When orthorhombic Hf₂ZrSiO₈ (Amm2) is calculated with TPSS (remark: doubtful: it includes the strain energy of another functional's geometry), the ΔE_f is -3.2 eV/atom.